DFT results

formula, system, theory, remark, "E_seg at the most favorable segregation site, relative to a substitutional site in bulk Cu (negative if bound) [eV]"
Cl at the Σ3 (111)[1-10] symmetric tilt grain boundary in fcc Cu, one solute atom per 0.66 nm², GGA-PBEsol, the same calculation in r2SCAN missed its lab check, 0.00